compound	space group	system	theory	remark	result
lead hafnate	P4mm	-	DFT (PBEsol)	-	me* 0.31 m₀
CrRhAu	P4/nmm	-	PBEsol+SOC	not the ground state; doubtful	DOS near EF (about ±0.2 eV) 1.055 states/eV per atom
UAgAl	P6₃/mmc	-	DFT (PBEsol)	-	stiffness matrix element C13 56.42 GPa; stiffness matrix element C33 186.5 GPa; stiffness matrix element C44 64.62 GPa; maximum atom-resolved spin moment 2.123 Bohr magnetons; polycrystalline Poisson's ratio ν (Hill average) 0.263; polycrystalline P-wave velocity 4.128 km/s
NbTaCr₂C₄	R3̄m	-	PET-OMat-S (machine-learned potential)	without LO-TO splitting	ω_max(Γ) 652 1/cm
Ta₂Ag₂C	R3̄m	-	hybrid DFT (HSE06)	-	formation enthalpy -0.23 eV atom⁻¹
Co₄Pt₅Cu	P4/mmm	-	DFT-LDA	-	magnetic moment per atom 0.89 μB per atom
Ag₂CoSiTe₄	I4̄2m	under biaxial strain of +1.6% in the (001) plane	vdW-DF-cx	-	magnetic moment per atom 0.36 μB per atom
K₂NaLaF₆	I4/m	-	hybrid DFT (HSE06)	doubtful	hole effective mass mh* harmonically averaged over directions 4.238 m₀